Simulation summary

Q: What does vdW-DF-cx give for rhombohedral Zn<sub>2</sub>Mg<sub>2</sub>SeTe<sub>3</sub> (space group No. 160)?
A: The electron effective mass is 0.12 m_e.